First-principles data

At the RPBE on rescaled r2SCAN geometries level, H trapped at a vacancy of Al in CuAl2 (I4/mcm) (remark: not checked against measurements) shows a base-10 logarithm of the number of vacancies per host atom needed to bind half of the hydrogen atoms at 100 °C of -2.9, a base-10 logarithm of the number of vacancies per host atom needed to bind half of the hydrogen atoms at 400 °C of -1.6 and a base-10 logarithm of the number of vacancies per host atom needed to bind half of the hydrogen atoms at 800 °C of -1.0.
At the HSE06 (relaxed in HSE06) + transition-state theory with r2SCAN prefactors level, oxygen vacancy in amorphous mixed Ga–Zn oxide, metal ratio Ga:Zn = 2:1 (model 1 (168 atoms/cell)) (remark: a learned potential made the glass; not checked against measurements) shows a log10(D [cm²/s]) (q = +2, T = 100 °C) of -28.5, a log10(D [cm²/s]) (q = +2, T = 200 °C) of -22.7, a log10(D [cm²/s]) (q = +2, T = 300 °C) of -19.0 and a log10(D [cm²/s]) (q = +2, T = 400 °C) of -16.4.
According to PBE0-D3(BJ), the gas-phase reaction Si(vinyl)Cl3 → SiCl3 + vinyl (remark: not checked against measurements) has a BDE at 298 K of 403.4 kJ/mol and a ΔS_rxn at 298 K and 1 bar of 178 J/(mol K).
According to r2SCAN, Ni segregated at the fcc Rh Σ5 (210)[001] symmetric tilt GB (number of solute atoms per unit GB area = 1.24 nm⁻²) (remark: this method missed its lab check) has a most negative segregation energy among the sites, from the most stable site in bulk Rh (negative = attractive) of -0.19 eV.
At the ωB97M-V/SMD//B3LYP-D4 with 12 explicit outer waters level, aqueous [Zn(C4H4O5)(H2O)5] (octahedral, singlet, ligand bound by 1 carboxyl O, protonated at alcohol O; ligand, in any protonation state: L-malate) shows an intrinsic atomic orbital charge summed over the explicit outer waters of -0.01 e.
At the transition-state theory on r2SCAN+rVV10 level, one Cl2 molecule in amorphous porous organosilicate (SiCOH) with a 2:3 molar ratio of methyl groups to silicon (Si27C18O45H54 structural model) (one amorphous cell, at the diffusion path's bottleneck, nearest atom 3.03 Å from its center in the gas-free matrix, minimum penetrant–matrix distance Cl–H 2.64 Å) (remark: not checked against measurements; the glass is a bond-switching model; may hold only below about 10^4 Pa; for the intact gas, which may also react with the glass; a lower path may be missing; uncertain by an order of magnitude or more; a real film may be far more permeable) shows a decadic logarithm of the gas permeability coefficient in mol·m⁻¹·s⁻¹·Pa⁻¹ for that cell at infinite dilution and 25 °C of -9.8.
According to r2SCAN+rVV10, a threefold-coordinated Ga with a dangling bond, bonded to two As and one O, near the interface of Al2O3 on the Ga-terminated GaAs(001) surface (0.8 Å into the GaAs from interface 1, the upper cation-terminated (001) face of GaAs against Al2O3, total charge 0, reaction: Ga• + H2O → Ga-OH + H) (remark: one path at one site in one model; the released atom ends up bonded, not free; an end point may not be fully relaxed; the path dips below its start; not checked against measurements) has an activation barrier in the forward direction of 0.62 eV.
According to r2SCAN+rVV10, polar orthorhombic (Pca2_1) Hf0.5Zr0.5O2, Ge on 6.25% of cation sites, uncompensated O vacancies on 1.56% of O sites (cell relaxed to zero stress, single Hf15Zr15Ge2O63 SQS, all units switched together via the tetragonal structure) (remark: this method missed its lab check; the tetragonal structure is distorted; real films switch at far lower fields) has an intrinsic coercive field from the maximum slope of the switching path, forward of 10.6 MV/cm and an ideal coercive field from the steepest point of the switching energy profile, backward of 10.9 MV/cm.
According to rev-vdW-DF2//r2SCAN+rVV10, an inhibitor layer of acetic acid (bound by AcOH → C2H3O2* + ½ H2) on W (110), bare (A = 1.48 nm² per cell) (remark: r2SCAN+rVV10 missed its lab check on layers' densities and losses) has an incremental reaction energy per molecule from 4.7 to 6.1 molecules per nm² of -2.31 eV, an incremental reaction energy per molecule from 6.1 to 6.7 molecules per nm² of -2.08 eV, an incremental reaction energy per molecule from 6.7 to 7.4 molecules per nm² of -0.48 eV and an incremental reaction energy per molecule from 7.4 to 8.1 molecules per nm² of 1.44 eV.
According to r2SCAN ΔSCF on r2SCAN+rVV10 geometries, a surface O atom (bonded to 2 Al, and to Si of the adsorbate; accepting an H bond from O; 0.2 Å above the adsorbate-free surface's top heavy atom) beside the adsorbed product of the step O-H* + SiMe2(NMe2)2 → O-SiMe2(NMe2)* + HNMe2 on α-Al2O3 (0001) (hydroxylated, bridging OH: 15.3 nm⁻²) (adsorption density 0.73 nm⁻²) (remark: its lab check passed, but had no case like this; the product may have lower forms) has an O 1s binding energy (referenced to the vacuum level of the adsorbate-free surface, calibrated to one measured line) of 535.00 eV, an O 1s BE shift from the substrate signal of 0.76 eV, an initial-state O 1s chemical shift referenced to the substrate signal of 0.56 eV and a final-state term of ΔEB(O 1s) relative to the substrate peak of 0.20 eV.
At the r2SCAN ΔSCF on r2SCAN+rVV10 geometries level, a Zr atom (bonded to 4 Cl, and to 2 O of the surface) of intact adsorbed ZrCl4 on a-HfO2 (6.7 OH/nm²) (adsorption density 0.84 nm⁻²) (remark: its lab check passed, but had no case like this; one small patch, and a learned potential made the glass; its calibration, in a metal, may not carry over; a bond of the surface opens; less sure for a transition metal in a compound) shows a Zr 3d5/2 binding energy (referenced to the vacuum level of the adsorbate-free surface, calibrated to one measured line) of 186.76 eV.
At the r2SCAN with semicore states level, an O atom (bonded to 2 In and 1 Ga at 1.86 to 2.18 Å) in In-Ga-Zn oxide (amorphous, 4:2:3 metal atomic ratio) (no defects, quench #5) (remark: such values missed their lab check; a learned potential made the glass; the sign means little, as η is near 1) shows a NQCC C_Q for ¹⁷O of 2.30 MHz.
At the DD-PBE0 on r2SCAN geometries level, an extra Ba atom in amorphous fluorosilicate glass (SiOF) with 7% F (Fermi level in the centre of the gap) (remark: not checked against measurements; the glass is a bond-switching model) shows a q of the most stable charge state of 2 e.
At the r2SCAN+rVV10 level, an isolated Ga atom on unsupported graphene with a 21.8° tilt GB made up of five- and seven-membered rings (at the first-order saddle point of the penetration path) shows an atom-to-midplane distance of the sheet of 0.06 Å, a q_Bader(Ga) of 1.39 e, a Ga magnetic moment (Hirshfeld) of 0.00 μ_B, a total spin moment M_tot of 0 μ_B, a distance of closest approach between Ga and C atoms of 1.75 Å and a structural deformation energy of the sheet of 8.00 eV.
At the LDA level, Sc-doped wurtzite AlN with Sc on 33.3% of cation sites ((0001)-oriented film at +1% epitaxial strain, biaxial, one Al32Sc16N48 special quasirandom structure, uniform switching through the hexagonal layered (h-BN-type) phase) (remark: not checked against measurements) shows a ferroelectric switching energy barrier of 116.9 meV per formula unit and an end-point energy difference of the switching path (final minus initial) at fixed dopant arrangement of 1.4 meV per formula unit.
According to r2SCAN on HSE06 geometries, a vacancy of Zn in wurtzite ZnO (P63mc) (charge +1, spin 3/2, about C3v symmetry, nucleus: Zn with 4 O at 1.91 to 2.00 Å, 3.29 Å from the atom with the most spin, mean of 3 alike) has a ⁶⁷Zn electric quadrupole coupling e²qQ/h of -9.96 MHz and a spin density integrated over the atom's Voronoi cell of 0.010 electrons.
At the RPBE//r2SCAN+rVV10 level, the reaction Cl* + H* → HCl(g) (recombinative desorption) at neighbouring atoms of two dimers in one row (Si-Cl and Sn-H) on otherwise H-covered Si(001)-2×1 (2.36 nm² cell) (remark: not checked against measurements) shows a reaction energy to the separated products of 1.89 eV, a ΔEr to the adsorbed product state, prior to desorption of 1.90 eV and an E_des of the gaseous product of -0.01 eV.
According to r2SCAN-D4/SMD//B3LYP-D4, the aqueous reaction with reactants H2O and GeHF(GeH3)2 and products H2 and GeF(OH)(GeH3)2 (purely implicit solvation in pure water, undissociated molecules at 1 M) (remark: checked against only a few measurements) has a Gibbs free energy of reaction at 25 °C of -24.5 kJ/mol.
According to PBE0-D3(BJ)/SMD//B3LYP-D4 with no outer waters, the aqueous conversion of [Cu(C2H4N4)(OH)] (linear, singlet, ligand bound by 1 ring N, protonated at ring N) to [Cu(C2H3N4)(H2O)] (linear, singlet, ligand bound by 1 ring N) (balanced by liquid water; ligand, in any protonation state: 3-amino-1,2,4-triazole) (remark: not checked against measurements) has a standard Gibbs free energy change at 25 °C of 15.5 kJ/mol.
At the rev-vdW-DF2//r2SCAN+rVV10 level, the reaction O-H* + Ru(EtCp)2 → O-Ru(EtCp)* + EtCpH (Ru(EtCp)2 = bis(ethylcyclopentadienyl)ruthenium) at a full inhibitor layer of hexamethyldisilazane (bound by SiMe3(NHSiMe3) + H* → SiC3H9* + SiC3H11N; 2.8 per nm²), less one molecule per cell, on a-SiO2 (4.1 OH/nm²) (A = 1.45 nm² per cell) (remark: not checked against measurements; one patch of a glass that a learned potential made; the slab has a lower form) shows a ΔE‡ relative to the separated reactants of 1.64 eV, a surface reaction barrier starting from the adsorbed state of 2.30 eV, an E(adsorbed products) − E(separated reactants) of 0.87 eV and a reaction energy between isolated reactants and isolated products of 2.00 eV.
According to transition-state theory on PBEsol, a single Mo adatom on Ta(110) with Co in a quarter of its top layer (remark: not checked against measurements; the adatom is metastable, as it's lower once it enters or rearranges the surface; the added element's arrangement is assumed) has a k_hop per path along the easiest direction (T = 25 °C) of 4.7e-20 s⁻¹, a k_hop per path along the easiest direction (T = 100 °C) of 1.2e-13 s⁻¹, a k_hop per path along the easiest direction (T = 250 °C) of 2.6e-06 s⁻¹ and a k_hop per path along the easiest direction (T = 400 °C) of 0.030 s⁻¹.
According to LDA, La-doped wurtzite Al0.67Sc0.33N with La on 4.17% of cation sites (stress-free, single Al30Sc16La2N48 special quasirandom structure, collective polarization reversal through the hexagonal-BN-like intermediate) (remark: the same calculation in r2SCAN+rVV10 missed its lab check; real films switch at far lower fields) has an intrinsic coercive field from the maximum slope of the switching path, forward of 11.1 MV/cm and an ideal coercive field from the steepest point of the switching energy profile, backward of 12.4 MV/cm.
At the r2SCAN+rVV10 on r2SCAN geometries level, an Ru atom dissolved interstitially in amorphous Ga2O3 (charge state -1, EF at midgap, averaged over the lowest-energy site of each cell) (remark: not checked against measurements; a learned potential made the glass; charge or spin leaves the guest in some cells) shows an insertion energy relative to bulk Ru of 3.97 eV and a formation energy with μ_Ru set to the energy of an isolated Ru atom of -2.70 eV.
According to r2SCAN+rVV10//rev-vdW-DF2, the reaction CH3N(C)CH2C* → CH3N(C)CHC* + H* on Ni(111) (remark: the same calculation in rev-vdW-DF2 missed its lab check) has an energy barrier for the surface reaction from the adsorbed initial state of 0.89 eV.
At the HSE06 on r2SCAN+rVV10 geometries level, a stack of MoSe2, MoSe2 and WSe2 (bottom to top) in AbA CaC AbA stacking (sites lettered from the bottom, anions in capitals, strained to a common lattice) (remark: not checked against measurements) shows a VBM at Γ relative to the vacuum level above of -5.435 eV, a projected weight of the highest-energy valence band state on layer 1 from the bottom of 13 %, a projected weight of the highest-energy valence band state on layer 2 from the bottom of 50 %, a projected weight of the highest-energy valence band state on layer 3 from the bottom of 37 %, a conduction band edge at K with respect to the vacuum level above the slab of -3.826 eV and a layer 1 contribution to the CBM (layers counted from the bottom) of 0.00 %.
At the RPBE on r2SCAN+rVV10 geometries level, single Cs atom on freestanding monolayer h-BN with a tetravacancy (one B and its three nearest neighbours missing) (remark: the same calculation in r2SCAN+rVV10 missed its lab check) shows a maximum binding energy over all sites, relative to the free atom (positive = bound) of 0.49 eV, an ETS − E_free atom for penetration through the sheet of 6.84 eV, an energy of the most strongly bound site measured from the adatom state on the pristine sheet of -0.58 eV and an ETS for penetration vs. adatom on the pristine sheet of 6.75 eV.
According to r2SCAN, wurtzite Ga0.75Sc0.25N with charge-compensating vacancies on 2.08% of cation sites and 2.08% of N sites (zero external stress, random alloy modelled by one Ga35Sc12N47 SQS) has a lattice parameter a of 3.278 Å and a lattice constant c of 5.223 Å.
At the r2SCAN on r2SCAN+rVV10 geometries level, the reaction Si-OH + HCl → Si-Cl + H2O of one molecule with one Si-OH bond in OH-containing amorphous SiO2 (OH/Si molar ratio 1/6, cell composition Si36O75H6) (for cleavage of one typical Si–O bond of length 1.62 Å, Si center bound to 4 O, departing O bound to 1 H and 1 Si, Si–O–H angle 115°) (remark: barely checked against measurements; the glass is a bond-switching model; probably about 0.2 eV too low, to judge by coupled cluster on molecules; leaves out any barrier to the bond's final parting) shows an energy of the transition state with respect to the separated reactants (free molecule and glass) of 1.23 eV and an ETS − E(lowest state of the molecule beside the bond) of 1.13 eV.
At the r2SCAN+rVV10 level, single Nb atom on unsupported 1H-phase WSe2 monolayer with one W atom removed (remark: not checked against measurements; leaving the opening costs more) shows an out-of-plane migration barrier through the layer, starting at the deepest site of 7.84 eV.
According to HISS, interstitial H in the GeO2/Ge(001) interface region (bonded to 2 Ge (charge +1) or 1 Ge (charge -1), 6.3 Å into Ge from interface 1) (remark: one site in one model; its depth differs with its charge; the same calculation in HSE06 missed its lab check) has a U_eff (q = 0) of -0.55 eV.
At the transition-state theory on r2SCAN+rVV10 (no better than guessing on published processes) level, the initial uptake of (1-ethyl-1,4-cyclohexadiene)(ethylbenzene)ruthenium after the inhibitor acetylacetone (enol) (100 Pa; a full layer wherever it stays) on clean (100) face of TiN versus amorphous Si3N4 carrying 4.3 NH2 and 4.3 NH groups per square nanometer (precursor gas at 10 Pa) (remark: this method missed its lab check on sticking probabilities; first steps on ideal surfaces, not a film's selectivity; one patch of a glass that a learned potential made; the limits are for a further step that takes 1 s or no time; the slab has a lower form; this approach missed its lab check on selectivity; uptake on Si3N4 is rough; uptake on TiN(100) may be too low) shows a lower limit of log10 of the uptake rate on TiN(100) over that on Si3N4 at 150 °C of -43.5 and an upper-bound log10 uptake-rate ratio TiN(100)/Si3N4 at 150 °C of -41.2.
According to B2GP-PLYP-D3(BJ)//ωB97X-D3(BJ), gaseous In(SH) (name: (sulfanyl)indium) (remark: not checked against measurements) has an ionization energy without geometry relaxation of 8.50 eV, an IE_ad of 8.51 eV, a vertical electron affinity EA_v of 0.33 eV, an EA (adiabatic) of 0.42 eV and a vertical detachment energy (VDE) of the anion of 0.43 eV.